Simulation summary

* ScNiBi [F-43m, no. 216], using the YNiBi cell parameters: HSE calculated direct band gap 0.942 eV, maximum atom-resolved spin moment 0.000 μ_B
* wurtzite InN [P63mc]: PBE0 calculated direct band gap 1.267 eV; vs observed: band gap 0.7 eV (300 K, direct)
* rock-salt NaCl [Fm-3m, no. 225], +1.5% biaxial strain parallel to (001), zero out-of-plane strain: LDA calculated direct band gap 5.031 eV; vs observed: unstrained NaCl (Fm-3m): band gap 8.7 eV (single crystal, direct)
* zinc-blende InP, pressure: 4 GPa: r2SCANh calculated direct band gap 1.926 eV; vs observed: InP (sphalerite, F-43m) at ambient pressure: band gap 1.35 eV (at Γ)